{"compound": "Ga10PdSr2", "space_group": "No. 139", "method": "r²SCAN", "mean atomic volume [A^3/atom]": 20.0}
{"compound": "BiSnMg4", "space_group": "No. 12", "method": "r²SCAN", "mean atomic volume [A^3/atom]": 27.4}